{"compound": "Co₄HfZrSi₄", "space_group": "C2/m", "method": "PBEsol", "smallest first-neighbour distance of cobalt [angstrom]": 2.220, "distance from Co to its farthest first-shell neighbor [angstrom]": 2.228}